[r2SCAN meta-GGA] scheelite ytterbium phosphate, T = 300 K: frequency below which heat is carried in 100 nm grains (50%) = 87 cm-1, frequency below which heat is carried in 100 nm grains (90%) = 328 cm-1
[r2SCAN meta-GGA] orthorhombic Ba₂Sc₂O₅ (Pnma, orthorhombic), T = 300 K: frequency below which heat is carried in 100 nm grains (50%) = 60 cm-1, frequency below which heat is carried in 100 nm grains (90%) = 372 cm-1
[r2SCAN meta-GGA] monoclinic Ba₂CaB₂S₆ (C2/m, monoclinic), T = 300 K: frequency below which heat is carried in 100 nm grains (50%) = 43 cm-1, frequency below which heat is carried in 100 nm grains (90%) = 178 cm-1
[r2SCAN+U] rhombohedral Y₃CrO₆ (R3̄, rhombohedral), T = 300 K: frequency below which heat is carried in 100 nm grains (50%) = 91 cm-1, frequency below which heat is carried in 100 nm grains (90%) = 208 cm-1